Calculated properties

Within PET-OMat-S (machine-learned potential), orthorhombic ZrPdSi2 [Pmn2_1, orthorhombic] is found to have a lowest optical phonon at the zone centre (negative if imaginary) of 95.67 cm⁻¹. LaYOsMg [F-43m] was studied in DFT-PBE (remark: doubtful), where its lowest optical phonon at the zone centre (negative if imaginary) equals 49.39 cm⁻¹. Within DFT (LDA), trigonal Ga4TeSe3 [P3m1, trigonal] is found to have a lowest optical phonon at the zone centre (negative if imaginary) of 10.26 cm⁻¹. cubic NaLiZr4O8 [F-43m, cubic] was studied in PET-OMat-S (machine-learned potential), where its lowest optical phonon at the zone centre (negative if imaginary) equals 86.82 cm⁻¹. rhombohedral Al2PAs [R3m, rhombohedral] (-2.4% biaxial strain parallel to (0001)) was studied in DFT-PBEsol, where its lowest optical phonon at the zone centre (negative if imaginary) equals 81.42 cm⁻¹ and its mean electronic relative permittivity equals 8.849. Within Stillinger-Weber (force field), trigonal CdZn5SeTe5 [P3m1, trigonal] is found to have a lowest optical phonon at the zone centre (negative if imaginary) of 29.18 cm⁻¹. Within DFT-PBE, tetragonal HfNbC2 [P4/mmm, tetragonal] (+4.5% biaxial strain parallel to (001)) is found to have a lowest optical phonon at the zone centre (negative if imaginary) of 151.4 cm⁻¹. Within PET-OMAD-S (machine-learned potential), trigonal Nb2Si4C3Ge3 [P3m1, trigonal] is found to have a lowest optical phonon at the zone centre (negative if imaginary) of 35.40 cm⁻¹. Within DFT-PBEsol, alpha-Ta2C [P-3m1, trigonal] (+2% biaxial strain parallel to (0001)) is found to have a lowest optical phonon at the zone centre (negative if imaginary) of 123.1 cm⁻¹. trigonal SnPb2Si3Ge6 [P31m, trigonal] was studied in DFT-r2SCAN, where its lowest optical phonon at the zone centre (negative if imaginary) equals 45.51 cm⁻¹. Al2NP [R3m] (+1.5% biaxial strain in the (0001) plane, other dimensions held) was studied in CHGNet 0.3.0 (machine-learned potential) (remark: doubtful: it relaxed to a cell whose proportions differ from the given one's by over 8%), where its lowest optical phonon at the zone centre (negative if imaginary) equals 120.7 cm⁻¹. Within rev-vdW-DF2, tetragonal SnZnSe2 [P4mm, tetragonal] (at the lattice parameters of SnZnS2) is found to have a lowest optical phonon at the zone centre (negative if imaginary) of -94.54 cm⁻¹. Within rigid-ion Morse (force field), SnGeO4 [Cmmm] (+1% uniaxial strain along [100]) is found to have a lowest optical phonon at the zone centre (negative if imaginary) of 172.7 cm⁻¹. Within SevenNet-0 (machine-learned potential), orthorhombic SrCuPt [Imma, orthorhombic] is found to have a lowest optical phonon at the zone centre (negative if imaginary) of 81.69 cm⁻¹. monoclinic AsTaBr8 [P2/m, monoclinic] was studied in r²SCAN+D3(BJ)-ATM, where its lowest optical phonon at the zone centre (negative if imaginary) equals -71.05 cm⁻¹. Within PET-OMat-S (machine-learned potential), monoclinic LaYTa2S8 [Cm, monoclinic] is found to have a lowest optical phonon at the zone centre (negative if imaginary) of -64.19 cm⁻¹. WO3 [Pm-3m] (+2% biaxial strain in the (001) plane) was studied in DFT-PBEsol (remark: doubtful), where its lowest optical phonon at the zone centre (negative if imaginary) equals -349.3 cm⁻¹. tetragonal Al5As2Sb3 [I-4m2, tetragonal] (+0.5% biaxial strain parallel to (001)) was studied in SevenNet-l3i5 (machine-learned potential), where its lowest optical phonon at the zone centre (negative if imaginary) equals 48.67 cm⁻¹. trigonal Hg3SSeTe [P3m1, trigonal] was studied in DFT-PBE, where its lowest optical phonon at the zone centre (negative if imaginary) equals 18.30 cm⁻¹. Within DFT-PBEsol, tetragonal RuNiAl2 [P4/mmm, tetragonal] is found to have a lowest optical phonon at the zone centre (negative if imaginary) of 166.8 cm⁻¹. PdCuAl2 [P-3m1] was studied in EAM (force field), where its lowest optical phonon at the zone centre (negative if imaginary) equals 112.3 cm⁻¹. BaSrIn4As4 [P-3m1] was studied in PET-OMat-S (machine-learned potential), where its lowest optical phonon at the zone centre (negative if imaginary) equals 33.23 cm⁻¹. orthorhombic ZrV2TaSi8 [C222, orthorhombic] was studied in PET-OMat-S (machine-learned potential), where its lowest optical phonon at the zone centre (negative if imaginary) equals 109.7 cm⁻¹. D019 Ti3Al was studied in DFT-PBEsol, where its lowest optical phonon at the zone centre (negative if imaginary) equals 142.8 cm⁻¹.